DFT results

compound & system & method & remark & Hf 4f core-level shift in the initial-state approximation, referenced to the average over interior sites of defect-free m-HfO₂ [eV] & final-state binding-energy shift ΔE_final of Hf 4f w.r.t. the interior average of pristine monoclinic-phase HfO₂ [eV] \\
\hline
amorphous SiO₂ with a monoclinic HfO₂(001) overlayer & Hf atom (bonded to 5 O at 2.05 to 2.23 Å and 1 Si at 2.75 Å; 2.0 Å from the defect's centre; 1.2 Å into the monoclinic HfO2 from the interface) at an O vacancy (charge -1; spin moment 1 μB; 0.5 Å into the monoclinic HfO2 from the interface) in a stack & PBEsol ΔSCF on HSE06 geometries & atoms' shifts narrowly missed their lab check; one small model of the interface; the frozen core made Hf's shifts 21% too large in test molecules & -0.69 & -0.50 \\